DFT results

## Y3Cu2Zn4 in C2/m, (001) surface, 22.7 Å film
PET-MAD-S 1.6 (machine-learned potential) results
surface formation energy: 1.1 J/m^2

## FeCu2Al4 in R-3m, (11-20) surface, 10.2 Å film
DFT (PBEsol) results
total magnetic moment per atom: 0.0 μB/atom